First-principles data

Within rev-vdW-DF2, one Mn atom on a substrate-free 1H-TaS₂ single layer with an isolated S vacancy in the upper atomic plane of S (relaxed adsorption configuration, approached from below) is found to have a net atomic charge of Mn from Bader analysis of 0.73 e, a Hirshfeld magnetic moment of Mn of 3.18 Bohr magnetons, a net magnetic moment (spin) of 3.85 Bohr magnetons, a minimum Mn–S separation of 2.21 Å and a minimum Mn–Ta separation of 2.79 Å. Within r2SCAN meta-GGA, the point defect Mn(Ru) in AlRu in Pm3̄m is found to have a q_Bader(Mn) of 0.12 e, a local magnetic moment on Mn of 3.40 Bohr magnetons, an Ω_rel of 1.6 Å3, a nearest Mn–Al separation of 2.67 Å and a nearest Mn–Ru separation of 2.91 Å. one Mn atom on a substrate-free 1H-WSe₂ single layer with an isolated Se vacancy in the upper atomic plane of Se (adsorption from the upper side, relaxed) was studied in r2SCAN+rVV10, where its net atomic charge of Mn from Bader analysis equals 0.55 e, its Hirshfeld magnetic moment of Mn equals 3.89 Bohr magnetons, its net magnetic moment (spin) equals 3 Bohr magnetons and its minimum Mn–W separation equals 2.63 Å. one Mn atom on free-standing monolayer 1H-WS2 with one W vacancy (where it lands) was studied in r2SCAN+rVV10, where its net atomic charge of Mn from Bader analysis equals 1.05 e, its Hirshfeld magnetic moment of Mn equals 1.68 Bohr magnetons, its net magnetic moment (spin) equals 1 Bohr magnetons, its minimum Mn–S separation equals 2.29 Å and its minimum Mn–W separation equals 3.09 Å. Within r2SCAN+rVV10, one Mn atom on free-standing monolayer 1H-MoSe2 with one Se vacancy in the upper face (where it lands from below) is found to have a net atomic charge of Mn from Bader analysis of 0.73 e, a Hirshfeld magnetic moment of Mn of 5.34 Bohr magnetons, a net magnetic moment (spin) of 7 Bohr magnetons and a minimum Mn–Se separation of 2.60 Å. Mn migration by the vacancy mechanism in HfN in Fm-3m (on Hf's site, paired with a vacancy of Hf) was studied in r2SCAN meta-GGA, where its QTAIM (Bader) net atomic charge of Mn at the saddle point equals 0.92 e, its magnetic moment of Mn at the transition state equals 3.46 Bohr magnetons, its relaxation volume at the saddle point equals 2.2 Å3, its shortest Mn-N interatomic distance at the saddle point equals 2.06 Å and its shortest Mn-Hf interatomic distance at the saddle point equals 2.67 Å. Within r2SCAN+rVV10, one Mn atom on free-standing monolayer 1T-HfS2 with two S vacancies, one in each face and as close as they can be (where it lands) is found to have a net atomic charge of Mn from Bader analysis of 0.14 e, a Hirshfeld magnetic moment of Mn of 3.90 Bohr magnetons, a net magnetic moment (spin) of 3 Bohr magnetons, a minimum Mn–S separation of 2.33 Å and a minimum Mn–Hf separation of 2.77 Å. lone manganese atom on a free-standing one-layer 1T-PtS₂ membrane with one missing S atom in the top face (adsorption from the upper side, relaxed) was studied in r2SCAN+rVV10, where its net atomic charge of Mn from Bader analysis equals 0.97 e, its Hirshfeld magnetic moment of Mn equals 4.03 Bohr magnetons, its net magnetic moment (spin) equals 3 Bohr magnetons and its minimum Mn–Pt separation equals 2.46 Å. Mn diffusion via vacancies in TaSi₂ in P6₂22 (replacing tantalum, with a tantalum-site vacancy as its partner) was studied in r2SCAN meta-GGA, where its manganese Bader net charge in the minimum-energy state equals 0.36 e, its magnetic moment of Mn in the lowest-energy state equals 2.08 Bohr magnetons, its relaxation volume in the lowest-energy state equals -11.0 Å3, its minimum Mn-Si distance in the ground state equals 2.52 Å and its minimum Mn-Ta distance in the ground state equals 3.20 Å. one Mn atom on a free-standing trigonal-prismatic (1H) MoTe₂ monolayer lacking one Te atom in the upper face and the Te atom directly beneath it (at its adsorption site) was studied in r2SCAN+rVV10, where its net atomic charge of Mn from Bader analysis equals 0.57 e, its Hirshfeld magnetic moment of Mn equals 4.20 Bohr magnetons, its net magnetic moment (spin) equals 3 Bohr magnetons and its minimum Mn–Mo separation equals 2.54 Å. Interstitial Mn (Mnᵢ) diffusion in AlTiN₂ in I4₁/amd (alloy with ordered site occupancies) was studied in r2SCAN meta-GGA, where its QTAIM (Bader) net atomic charge of Mn at the saddle point equals 0.30 e, its magnetic moment of Mn at the transition state equals 1.87 Bohr magnetons, its relaxation volume at the saddle point equals 18.5 Å3, its shortest Mn-N interatomic distance at the saddle point equals 1.83 Å, its shortest Mn-Al interatomic distance at the saddle point equals 1.99 Å and its shortest Mn-Ti interatomic distance at the saddle point equals 2.08 Å. Within rev-vdW-DF2, one Mn atom on free-standing monolayer 1H-NbS2 with two S vacancies, one in each face and as close as they can be (where it lands) is found to have a net atomic charge of Mn from Bader analysis of 0.55 e, a Hirshfeld magnetic moment of Mn of 3.99 Bohr magnetons, a net magnetic moment (spin) of 4.08 Bohr magnetons, a minimum Mn–S separation of 2.34 Å and a minimum Mn–Nb separation of 2.72 Å.